Simulation summary

| Compound | Space group | Case | Functional | Result |
|---|---|---|---|---|
| RbK₂NaMg₆Sn₂O₁₂ | Cmcm | (0 0 1) surface | band alignment in G0W0 (on r2SCAN's bands) | ionisation energy of the most stable surface (G₀W₀) 2.90 eV; EA (G0W0) -3.33 eV |
| GdGe₂₆Si₂₆Bi | R3m | - | HSEsol | calculated energy gap 0.54 eV |